{"formula": "gamma''-NbNi3", "sg": "I4/mmm", "case": "+1.5% biaxial strain in the (001) plane, other dimensions held", "xc": "r2SCAN meta-GGA", "density of states within about 0.2 eV of the Fermi energy [states/eV per atom]": 0.411, "mean Fermi speed [10⁵ m/s]": 4.112, "ΔE vs. the undeformed cell [meV/atom]": 7.774, "mean in-plane normal stress in the tension-positive convention [GPa]": 7.100}
{"formula": "Co5FePd", "sg": "R3m", "case": "under uniaxial strain of -1.6% in the [11-20] direction", "xc": "DFT (PBEsol)", "density of states within about 0.2 eV of the Fermi energy [states/eV per atom]": 1.073, "spin polarization near EF [%]": -64.24, "largest on-site spin moment [μ_B]": 2.439, "ΔE vs. the undeformed cell [meV/atom]": 2.535, "uniaxial stress (tension positive) [GPa]": -4.594}